Computed values

SiBr4 on unpassivated, bare Rh(111) (adsorbed without dissociation, 1.01/nm²) was studied in r²SCAN+rVV10 (remark: this method missed its lab check; at best metastable, as a reacted form is lower in r2SCAN+rVV10), where its adsorption energy, negative when adsorption is favourable equals -1.22 eV.

The Sn_{In} defect in wurtzite InN [P63mc] (in the q = +1 charge state) was studied in DFT (r2SCAN), where its interatomic separation r(Sn-N) for the 4 N atoms closest to Sn equals 2.09 Å and its harmonic tin–nitrogen stretch constant for the 4 closest nitrogen atoms equals 9.6 eV/Å².

Within LAK on r²SCAN geometries, a Ga atom (neighbours O at 1.83, 1.86 and 1.87 Å; H at 1.60 Å; nearest metal In at 3.25 Å; 1.6 Å from the defect) at an O vacancy holding one H (charge -1; as H on metal; the missing O was bonded to 2 In, 1 Ga and 1 Zn; nearest metals Zn at 1.8 Å, In at 1.8 Å, Ga at 1.9 Å, In at 2.7 Å and Ga at 3.3 Å) in a-InGaZnO4 model prepared by cooling at 270 K/ps (remark: such values missed their lab check; a learned potential made the glass; it may ionize in a larger cell; metals trap two of the electrons, and in HSE06 such forms are almost never as stable as charge +1; includes a lasting rearrangement of the glass) is found to have a ⁷¹Ga QCC (C_Q) of 18.3 MHz and a quadrupolar asymmetry parameter ηQ of 0.55.

Within hybrid DFT (HSE06), interstitial Sc in diamond cubic Si [Fd-3m] (charge +2, spin 1/2, about C3v symmetry, nucleus: Si with 4 Si at 2.36 Å, 4.53 Å from the atom with the most spin, mean of 3 alike) (remark: the isotropic part lacks core polarization) is found to have an eigenvalue of A(²⁹Si) closest to zero of -18.1 MHz, a middle principal silicon-29 HFC value by magnitude of -18.2 MHz and a ²⁹Si A-tensor eigenvalue of greatest magnitude of -19.5 MHz.

gaseous ClF4 (name: chlorine tetrafluoride) was studied in ωB97X-D3(BJ), where its zero-point energy equals 0.257 eV, its lowest harmonic wavenumber ν̃_min equals 160 1/cm and its highest harmonic frequency ω_max equals 666 1/cm.

ZrO2:Y (Pca2₁, 6.25% cation-site substitution, 1.56% of O sites vacant for charge balance) ((111) epitaxial film, 0% biaxial strain, alloy modeled by one Zr30Y2O63 SQS) was studied in DFT (LDA) (remark: not checked against measurements), where its average clamped static dielectric constant equals 25.1, its static relative permittivity εr along the film normal at constant strain equals 25.0, its average ion-clamped dielectric constant ε∞ equals 5.40, its ε11^S (static, a = long axis) equals 21.1, its static dielectric constant along b at fixed strain equals 26.4 and its static dielectric constant parallel to the polarization axis c at constant strain equals 27.8.

an isolated pair of neutral Si and Rb atoms (lowest electronic state found, relative to the separate atoms) was studied in scalar-relativistic LDA (remark: not checked against measurements), where its interaction energy ΔE_int at 1.8 Å equals 4.761 eV, its interaction energy ΔE_int at 2 Å equals 1.984 eV, its interaction energy ΔE_int at 2.2 Å equals 0.586 eV, its interaction energy ΔE_int at 2.4 Å equals -0.620 eV and its interaction energy ΔE_int at 2.6 Å equals -1.316 eV.

A Ga atom (bonded to 5 O; 2.40 Å from the defect) at interstitial H (charge -1; as a hydroxyl; nearest metals Ga at 2.4 Å, Ga at 2.5 Å, Zn at 2.5 Å, Ga at 2.7 Å and Ga at 2.9 Å) in amorphous Ga-Zn mixed oxide with a molar Ga-to-Zn ratio of 1:1 was studied in HSE06 on r²SCAN geometries (remark: such values missed their lab check; a learned potential made the glass; metals trap two of the electrons, and in HSE06 such forms are almost never as stable as charge +1; includes a lasting rearrangement of the glass), where its ⁷¹Ga QCC (C_Q) equals -11.0 MHz.

the surface reaction MoN(CO)_ads → MoN_ads + CO_ads over Mo(110) was studied in rev-vdW-DF2 (remark: this method missed its lab check; the saddle is mainly another motion than the bond's breaking; the top lies below the separated reactants or products), where its forward activation barrier from the adsorbed reactant equals 0.52 eV.

aqueous C7H5O3⁻ (singlet, protonated at phenolic O; ligand, in any protonation state: salicylate) was studied in B3LYP-D4/C-PCM with 12 explicit outer waters, where its mean number of H-bonds donated by the solute to the outer waters equals 0.0 and its average number of H-bonds accepted from outer-shell waters equals 5.

Within DFT (PBEsol), the band of the symmetric Si-O stretch of O bonded to C and Si (mixed with the skeletal bend at Si bonded to C and three O; one mode per cell) at the reacting site after the step O-H* + Si(nPr)(OMe)3 → O-Si(nPr)(OMe)2* + MeOH on α-cristobalite SiO2(101) with 4.9 single silanols per nm² (1.6 nm² cell) (remark: such values missed their lab check in r2SCAN+rVV10; the product may have lower forms) is found to have a harmonic vibrational wavenumber ν̃ of 761 1/cm.

Within optB88-vdW//rev-vdW-DF2, the elementary step CHCHCCH* + * → CHCCHC* + H* on Ru(10-15) (remark: not checked against measurements) is found to have a reaction energy relative to isolated adsorbed species, without coadsorbate interactions of -0.17 eV.

Co on Hf's site in monoclinic HfO2 [P21/c] (charge -1, spin 2, about C1 symmetry, nucleus: O with 3 Hf at 2.12 to 2.22 Å and 1 Co at 2.17 Å, 2.17 Å from the atom with the most spin) was studied in r²SCAN on HSE06 geometries, where its quadrupolar coupling constant χ of oxygen-17 equals -1.44 MHz and its local spin population from Voronoi analysis equals 0.098 electrons.

A kink in the A step (close-packed, with a square microfacet) on the (111) surface of Pt [Fm-3m] (unreconstructed, from the vicinal (15 13 23) surface with kinks 12.5 Å apart and terraces 9.1 Å wide, for the Pt atom with 6 neighbours within 3.32 Å) was studied in DFT (PBEsol), where its outward displacement from the bulk position normal to the vicinal surface equals -0.23 Å, its average bond length change relative to bulk equals -3.8 % and its εd − EF (occupied states only) equals -2.55 eV.

The etch step *WOCl2 + *Cl → WOCl3(g) (the W is an adatom, and takes Cl from the terrace) on W(110) with 5.3 Cl per nm² on its terrace (1.13 nm² cell) was studied in RPBE//r²SCAN+rVV10 (remark: not checked against measurements; the open-shell product is less sure), where its overall reaction energy to the desorbed products equals 2.57 eV, its energy to desorb the gaseous product equals 2.14 eV and its energy cost of releasing the gaseous product from its lowest adsorbed form found equals 2.60 eV.

The V_{N} defect in sinoite (Si2N2O) (lowest-energy configuration for each charge state) was studied in hybrid DFT (HSE06) (remark: not checked against measurements), where its hydrostatic strain-induced shift in formation energy for charge state q = -1 at ΔV/V = -1.5%, with EF at the valence band maximum equals -7 meV, its hydrostatic strain-induced shift in formation energy for charge state q = -1 at ΔV/V = +1.5%, with EF at the valence band maximum equals 9 meV, its change in defect formation energy at -2% biaxial strain in the (001) plane for charge state -1, with the Fermi level at the VBM equals 290 meV, its change in defect formation energy at +2% biaxial strain in the (001) plane for charge state -1, with the Fermi level at the VBM equals -294 meV, its change in defect formation energy at -1% strain under uniaxial stress along [100], charge state -1, Fermi level at the VBM equals 26 meV and its change in defect formation energy at +1% strain under uniaxial stress along [100], charge state -1, Fermi level at the VBM equals -38 meV.